Simulation summary

As$_3$Be$_4$Cs (space group #123) was studied in QSGW, where its calculated minimum direct band gap equals 1.601 eV.
Within PET-OMat-S (machine-learned potential), Ag$_2$Au$_5$ (space group #166) is found to have a V/N of 17.9 Å3/atom.